Simulation summary

PBEsol run on silver trifluoride (AgF₃) [Im3̄], neutral O at an interstitial site (Oᵢ), 32-atom supercell, F-rich conditions finished: formation enthalpy = 1.36 eV
HSE06 run on MoPd₆Al [P4/mmm], Sn substituting for Al (Sn(Al)), on 1 of 4 sublattice sites (remark: doubtful: it includes the strain energy of another functional's geometry) finished: ΔE_sub = 0.69 eV
WC run on (100) AuAg₂In surface [I4̄m2], 6.3 Å thick film finished: density of states N(E) averaged over approximately EF ± 0.2 eV = 0.313 states/eV per atom
r2SCAN+SOC run on Zr₂WMoS₈ [Pmm2], neutral F at an interstitial site (Fᵢ), simulation box of 24 atoms (remark: doubtful: the cell, or its vacuum, may be too small for this result) finished: density of states N(E) averaged over approximately EF ± 0.4 eV = 0.483 states/eV per atom
r2SCAN+SOC run on V₄GaC₂ [Cmcm], Cd substituting for Ga (Cd(Ga)), on 1 of 6 sublattice sites finished: ΔE_sub = 1.93 eV
r2SCAN run on Y₄Sc₃InN₈ [Imm2], La substituting for Y (La(Y)) (site 2 of 4), on 1 of 8 sublattice sites (remark: doubtful: the cells may differ in a second way, such as a distortion that only some of them made, so their differences needn't come from the stated change) finished: theoretical width of the largest electronic gap close to EF = 0.939 eV, theoretical energy gap between occupied and unoccupied states = 0.939 eV
r2SCAN+SOC run on (110) La₄GeP₂ surface [Cmcm], 8.1 Å thick film finished: density of states N(E) averaged over approximately EF ± 0.2 eV = 0.792 states/eV per atom
HSE06 run on IrIn₆ [P4/mmm], Cd substituting for In (Cd(In)) (site 1 of 3), on 1 of 24 sublattice sites finished: density of states N(E) averaged over approximately EF ± 0.4 eV = 0.362 states/eV per atom
PBEsol run on Ti₃In [Pmmn] finished: atomic volume = 17.5 A^3/atom
HSE06 run on orthorhombic platinum silicide [Pnma], Sc substituting for Pt (Sc(Pt)), on 1 of 16 sublattice sites finished: ΔE_sub = 0.88 eV
r2SCAN run on Y4ZnGa3 [Pmm2], neutral Zn vacancy, 32-atom cell finished: largest displacement magnitude among host-lattice atoms = 0.067 Å
PBEsol run on HfNiAuAl [P3̄m1], neutral Hf vacancy (V(Hf)), 32-atom supercell, referenced to the pure elements finished: formation enthalpy = 3.45 eV
r2SCAN run on Mg₃In₂Sn₃ [P1̄] (remark: doubtful: it relaxed to a cell whose proportions differ from the given one's by over 8%) finished: density of states N(E) averaged over approximately EF ± 0.4 eV = 0.372 states/eV per atom
r2SCAN run on Pd4Au3Al [I4/mmm] finished: density of states N(E) averaged over approximately EF ± 0.4 eV = 0.284 states/eV per atom
PBEsol+D3(BJ) run on rock-salt barium oxide, Ge substituting for O (Ge(O)), on 1 of 27 sublattice sites (remark: doubtful: it includes the strain energy of another functional's geometry) finished: ΔE_sub = 8.02 eV
SevenNet-0 (machine-learned potential) run on rock-salt plutonium monophosphide finished: highest zone-center phonon frequency of the computed cell = 190.8 cm-1
HSE12s+SOC run on Lu2ZrO5, (001) film, about 11 Å thick (on the ordered crystal's own axes), with La for the outermost Lu finished: conduction band minimum below the vacuum level = 0.68 eV
r2SCAN run on Sr₃MgO [Pm3̄m], neutral Sr vacancy (V(Sr)), 40-atom supercell, referenced to the pure elements (remark: doubtful) finished: formation enthalpy = 1.27 eV
HSE06 run on LaLuSc₂Se₆ [P3m1] finished: theoretical width of the largest electronic gap close to EF = 1.610 eV, theoretical energy gap between occupied and unoccupied states = 1.610 eV
PBEsol+DMFT run on FeBi2 [I4/mcm] finished: theoretical Eg = 0.00 eV
rev-vdW-DF2+U run on Th2S2SeH2, Ce substituting for Th in a sheet, 12.5% Ce (remark: doubtful) finished: VBM depth below vacuum = 7.33 eV
PBEsol+SOC run on (100) TaCo₂Al₅ surface [I4/mmm], 3.9 Å thick film finished: density of states N(E) averaged over approximately EF ± 0.2 eV = 0.968 states/eV per atom, largest on-site spin moment = 0.753 μB, largest single-atom μ_orb (magnitude) = 0.037 μB
MACE-MPA-0+D3(BJ) (machine-learned potential) run on CuIn₂AsS₂ [I4̄m2] finished: lowest zone-centre optic mode frequency (negative when imaginary) = 48.20 cm-1
HSE03 run on Cd₄ZnS₄Te [Imm2] finished: theoretical minimum vertical band gap = 1.224 eV